DFT results

[r²SCAN+rVV10] spinel CdIn2Se4 (Fd-3m): Bader volume averaged over Cd sites = 22.7 Å³, Bader volume averaged over In sites = 16.6 Å³, Bader volume averaged over Se sites = 32.1 Å³
[r²SCAN+rVV10] C10H12CdN10O4S2 (P2_1/c, monoclinic): hole density-of-states effective mass = 12 m_0, effective density of states in the valence band at room temperature = 1e+21 cm⁻³, splitting of the top two valence bands = 0.00 eV
[r2SCAN meta-GGA] Hf2ON2 (P1, triclinic): effective mass of holes in a direction inclined at 9° to [011] = 1.4 m_0, effective mass of holes in a direction inclined at 14° to [01−1] = 3.0 m_0, mh* (13° from a*) = 5.5 m_0
[r2SCAN meta-GGA] Y2CoIr3Ga4 (P-4m2, tetragonal): formation energy from the elements = -0.69 eV/atom
[r2SCAN meta-GGA] Ru2RhPt (Pmma, orthorhombic): width of the photon-energy range with hyperbolic dispersion = 0.00 eV, mean ε2 over 800–2500 nm (interband only, no Drude term) = 92
[r²SCAN+rVV10 shifted to the HSE06 gap] TlIn2UCl8 (P2/m, monoclinic): refractive index along c* at a wavelength of 589 nm = 1.72, nb(589 nm) = 2.07, refractive index along the a axis at 589 nm = 2.09
[r²SCAN+rVV10] K2PbZn2S4 (C2/m): electron effective mass m* = 0.53 m_0
[r2SCAN meta-GGA] LiGdAuIn (F-43m): nearest-neighbour bond length d(Gd–Au) = 2.98 Å, nearest-neighbour bond length d(Li–Gd) = 2.98 Å, nearest-neighbour bond length d(Li–In) = 2.98 Å